[r2SCAN+rVV10] amorphous SiO2 surface bearing 4.1 OH groups per nm², reaction O-[C4H12NSi]* + MoOCl4 → O-MoCl4(O[C4H12NSi])* at a full inhibitor layer of bis(dimethylamino)dimethylsilane (bound by SiMe2(NMe2)2 + H* → SiC4H12N* + C2H7N; 2.1 per nm²), less one molecule per cell,, 1.45 nm² supercell (remark: one patch of a glass that a learned potential made; the reference layer relaxed to a lower form; the slab has a lower form): Bader atomic charge of the Si atom taking part in the reaction, at the transition state = 3.08 e, Bader atomic charge of the Mo atom taking part in the reaction, at the transition state = 2.35 e